Simulation summary

Crystal; Symmetry; Case; Functional; Work function [eV]
cubic intermetallic MgPtCuIn; F-43m; (110)-oriented surface, 11.2 Å film; r2SCAN; 4.20
tetragonal intermetallic Mg3Ir2Ag; P4/mmm; (110)-oriented surface, 11.2 Å film; HSE06; 4.34
trigonal intermetallic IrRhPd; P-3m1; (0001)-oriented surface, 13.3 Å film; r2SCAN+SOC; 5.03
RhIn2; Fm-3m; (111) surface, 14.5 Å film; rMS-RPBEl; 3.92
hexagonal intermetallic Zr3Rh2AuAl3; P-62m; (10-10)-oriented surface, 6.3 Å film; PBEsol; 4.00
TiTaZnC; R3m; (11-20) surface, 6.1 Å film; r2SCAN; 3.18
tetragonal intermetallic ScPd2In7; I4/mmm; (100)-oriented surface, 9.0 Å film; HSE06; 4.33
tetragonal intermetallic LaNi4Zn2; I4/mmm; (101)-oriented surface, 11.7 Å film; HSE03; 4.38